## SiO₂ on (112̄0) 4H-SiC, added Si atom (bonded to 3 C at 1.88 to 1.95 Å and 1 Si at 2.58 Å; 2.6 Å into the 4H-SiC from the interface) at Si on C's site (charge +2; 2.6 Å into the 4H-SiC from the interface) in a stack
PBEsol ΔSCF on HSE06 geometries results
remark: atoms' shifts narrowly missed their lab check; one small model of the interface; includes a wider rearrangement of the stack; atoms move off their sites; the frozen core made Si's shifts 12% too large in test molecules
final-state (FS) part of the silicon 2p photoemission line shift from the interior average of the 4H-SiC in the absence of the defect: -0.42 eV

## SiO2 on Si3N4, Si atom (bonded to 3 N at 1.79 to 2.07 Å; 3.5 Å from the defect's centre; 6.2 Å into the amorphous Si3N4 from the other interface) at an N vacancy (charge -3; 4.6 Å into the amorphous Si3N4 from the interface) in a stack
PBEsol ΔSCF on HSE06 geometries results
remark: atoms' shifts narrowly missed their lab check; one small model of the interface; atoms move off their sites; the frozen core made Si's shifts 12% too large in test molecules
final-state contribution to the Si 2p core-level shift relative to the mean line inside defect-free amorphous Si₃N₄: -0.20 eV